optB88-vdW//rev-vdW-DF2 run on SiH₄* → SiH₃* + H* step on Si-terminated t-WSi₂(112) at a CH₃ precoverage of 4.8 nm⁻², 1.24 nm² surface supercell (remark: the same calculation in rev-vdW-DF2 missed its lab check on clean surfaces' barriers; the saddle is mainly another motion than the bond's breaking; it binds differently on the clean surface) finished: energy of the transition state less that on the clean surface, both relative to the gas = 0.29 eV